Within HSE06 on r²SCAN geometries, an O atom (bonded to 1 In and 2 Ga; 2.94 Å from the defect) at interstitial H (charge -1; as a hydroxyl; nearest metals Ga at 2.4 Å, Ga at 2.5 Å, In at 2.7 Å, Ga at 2.8 Å and In at 3.0 Å) in amorphous In-Ga oxide (In:Ga = 3:1) (remark: such values missed their lab check; a learned potential made the glass; it may ionize in a larger cell; metals trap two of the electrons, and in HSE06 such forms are almost never as stable as charge +1; includes a lasting rearrangement of the glass) is found to have a NQCC C_Q for ¹⁷O of 5.36 MHz.
Within r2SCAN, the B20 CoSi(001) / 7 atomic planes of Ta-terminated rock-salt TaN(111) / B20 CoSi(001) junction (bottom-to-top order, 5:12:5 commensurate interface supercell (surface cells per layer), max. strain 2.7%, layer-to-layer twist of close-packed rows 7°, then 7°) (remark: an idealized interface) is found to have an interlayer spacing at the bottom CoSi/TaN interface of 2.36 Å, a min. Si-N interatomic distance, CoSi/TaN (bottom interface) of 3.38 Å, a min. Si-Ta interatomic distance, CoSi/TaN (bottom interface) of 2.42 Å, a min. Co-N interatomic distance, CoSi/TaN (bottom interface) of 3.31 Å and a min. Co-Ta interatomic distance, CoSi/TaN (bottom interface) of 2.37 Å.